Computed values

α-quartz silicon(IV) oxide, gallium on the silicon site paired with nitrogen on the oxygen site, charge -1, spin 1/2, about C1 symmetry, nucleus: O with 2 Si at 1.61 to 1.63 Å, 2.68 Å from the atom with the most spin; r2SCAN on HSE06 geometries (remark: in a test radical the isotropic part was over 25% off the all-electron value); isotropic ¹⁷O hyperfine coupling a -6.29 MHz; axial ¹⁷O hyperfine coupling b (A∥ = a + 2b) -7.15 MHz